At the r²SCAN level, orthorhombic SrF₃ (space group Cmcm) shows an effective electron mass in the c direction of 4.9 m0, an electron effective mass along the b axis of 22 m0 and a me*[100] of 35 m0.